{"formula": "Br6 In1 Mg1 Sc1", "sg": "P312", "xc": "r²SCAN+rVV10", "bulk modulus K [GPa]": 20}
{"formula": "C15 Laves phase CeRh2", "xc": "r2SCAN", "bulk modulus K [GPa]": 146, "measured": "bulk modulus 70 GPa (MgCu2 type)"}
{"formula": "P2 S6 Ti1", "sg": "R3", "xc": "r²SCAN+rVV10", "bulk modulus K [GPa]": 23}
{"formula": "Mg1 P4 Rh6", "sg": "P-6m2", "xc": "r2SCAN", "bulk modulus K [GPa]": 222}
{"formula": "Mo1 Si1 V1", "sg": "P-62m", "xc": "r2SCAN", "bulk modulus K [GPa]": 230}
{"formula": "InAlSe2", "sg": "I4/mcm", "xc": "r²SCAN+rVV10", "bulk modulus K [GPa]": 38}
{"formula": "Ga1 Zn1 Zr1", "sg": "P63/mmc", "xc": "r2SCAN", "bulk modulus K [GPa]": 121}
{"formula": "P2 Pa1", "sg": "P4/nmm", "xc": "r2SCAN", "bulk modulus K [GPa]": 129}
{"formula": "Fe7 O24 P6", "sg": "P-1", "xc": "r²SCAN+U", "bulk modulus K [GPa]": 119}
{"formula": "Hf1 N1 Nb2", "sg": "P4/nmm", "xc": "r2SCAN", "bulk modulus K [GPa]": 205}
{"formula": "potassium jarosite (KFe3(SO4)2(OH)6)", "xc": "r²SCAN+U", "bulk modulus K [GPa]": 54}
{"formula": "Al8 Dy1 Fe4", "sg": "I4/mmm", "xc": "r2SCAN", "bulk modulus K [GPa]": 119}
{"formula": "Ba1 In9 Sr2", "sg": "R-3m", "xc": "r2SCAN", "bulk modulus K [GPa]": 39}
{"formula": "TeS2", "sg": "R-3m", "xc": "r²SCAN+rVV10", "bulk modulus K [GPa]": 32}
{"formula": "SrHfO3", "sg": "P4/mbm", "xc": "r2SCAN", "bulk modulus K [GPa]": 165}
{"formula": "Al1 Hf1 Ti4", "sg": "Cmmm", "xc": "r2SCAN", "bulk modulus K [GPa]": 101}
{"formula": "Ca2 O6 Ru1 Sb1", "sg": "P21/c", "xc": "r2SCAN", "bulk modulus K [GPa]": 173}
{"formula": "Mn1 Ta1 Ti1", "sg": "I4mm", "xc": "r2SCAN", "bulk modulus K [GPa]": 189}
{"formula": "Mn2Ni9Ge", "sg": "P4/mmm", "xc": "r2SCAN", "bulk modulus K [GPa]": 193}
{"formula": "Mg1 O4 Zn3", "sg": "Cm", "xc": "r2SCAN", "bulk modulus K [GPa]": 143}
{"formula": "Bi1 In2 S4", "sg": "Imma", "xc": "r²SCAN+rVV10", "bulk modulus K [GPa]": 61}
{"formula": "GdCoSi2", "sg": "Cmcm", "xc": "r2SCAN", "bulk modulus K [GPa]": 129}
{"formula": "Ca8 Ga2 In1", "sg": "C2/m", "xc": "r2SCAN", "bulk modulus K [GPa]": 27}
{"formula": "KEu2I5", "sg": "P21/c", "xc": "r²SCAN+rVV10", "bulk modulus K [GPa]": 21}